LDA run on GaIn2Sb3 [I-4m2] finished: volume = 31.3 Å³/atom
HSE06 run on sphalerite (ZnS), shear strain of +1.5% between the [001] and [110] directions finished: computed band gap = 3.42 eV; vs lab value: unstrained ZnS (sphalerite, F-43m): band gap = 3.6 eV (at Γ)
r2SCAN run on Ni [Fm-3m] finished: net magnetic moment = 0.75 μB/atom; vs lab value: saturation moment per atom = 0.6 μB (bulk value)
PET-OMAD-S (machine-learned potential) run on Mg3P2 [P-3m1] finished: elastic constant C44 = 31.54 GPa, Poisson's ratio (Hill average) = 0.304, longitudinal speed of sound in a polycrystal = 6.525 km/s, transverse speed of sound in a polycrystal = 3.464 km/s, elastic Debye temperature = 430.2 K
PBE run on Li2SrTa2O7 [I4/mmm], +3% uniaxial strain along [001] finished: mean transverse strain = -0.426 %
PBEsol run on NiCoGeSi [Pmc2_1], under uniaxial strain of -3% in the [001] direction finished: density of states within about 0.2 eV of the Fermi level = 0.306 states/eV per atom, energy relative to the unstrained cell = 3.288 meV/atom, uniaxial stress, positive in tension = -3.209 GPa
RPBE run on TiZrPtS6, 2D slab finished: mean electron effective mass = 1.42 m_e
PBE run on SnPb7Pt2 [Cm], under biaxial strain of +1% in the (001) plane finished: computed band gap = 0.00 eV
HSE06@PBE run on Sn2Si3 [C2/m], +3.6% shear strain between [001] and [010] finished: computed smallest direct gap = 0.760 eV
LDA run on PtVSe4 [P2/m], in the unit cell of VPtS4 finished: density of states within about 0.2 eV of the Fermi level = 0.537 states/eV per atom, spin polarisation near the Fermi level = 52.60 %, largest spin moment on one atom = 1.005 μB
PBE run on Ni2GeTi [Pmmn] finished: density of states within about 0.2 eV of the Fermi level = 0.523 states/eV per atom
PBEsol run on BVO4 [Cmmm] (remark: doubtful) finished: lattice constant b = 6.519 Å